Within DFT-PBE, the (100) surface of Pt2InAs (Pmn21) (3.7 Å film) is found to have a calculated band gap E_g of 0.00 eV.